When Mg3 S1 Se2 (No. 164) is calculated with HSE06, the theoretical energy band gap is 2.8 eV.

When O5 Se1 U1 (No. 11) is calculated with HSE06, the theoretical energy band gap is 4.1 eV.

When Li7BiSe2 (Immm) is calculated with r2SCAN, the theoretical energy band gap is 1.3 eV.

We ran r2SCAN on cubic antiperovskite Ni3CuN and found that its theoretical energy band gap is 0.0 eV. Measurements on Ni3CuN (Pm-3m) find a band gap of 0 eV (perovskite, a metal, no gap).

When Cu1 Pt8 W1 (No. 139) is calculated with r2SCAN, the theoretical energy band gap is 0.0 eV.

We ran HSE06 on Ga1 N4 Sb1 Zn2 (No. 164) and found that its theoretical energy band gap is 1.1 eV.

When Fe5 Ga1 (No. 65) is calculated with r2SCAN, the theoretical energy band gap is 0.0 eV.

When Ca6 O8 Sn1 (No. 194) is calculated with HSE06, the theoretical energy band gap is 4.7 eV.

We ran HSE06 on Ag6 As6 Gd1 Na1 O24 Sr4 (No. 1) and found that its theoretical energy band gap is 3.2 eV.

When S2 Si1 (No. 15) is calculated with DD-r²SCANH, the theoretical energy band gap is 5.0 eV.

When Ca1 O3 S1 (No. 14) is calculated with HSE06, the theoretical energy band gap is 4.6 eV.

When Ge8 O47 Te1 Ti16 (No. 1) is calculated with HSE06, the theoretical energy band gap is 3.3 eV.

We ran r²SCAN+rVV10 on Co1 In3 (No. 136) and found that its theoretical energy band gap is 0.0 eV.

We ran HSE06 on S4 Sc1 Si1 Tl1 (No. 4) and found that its theoretical energy band gap is 3.1 eV.

We ran HSE06 on Cs2 H6 K1 Lu1 (No. 225) and found that its theoretical energy band gap is 4.1 eV.

When BeTe (P42/mnm) is calculated with HSE06 with spin-orbit coupling, the theoretical energy band gap is 2.3 eV. Experimentally, BeTe (F-43m) has a band gap of 2.8 eV (indirect).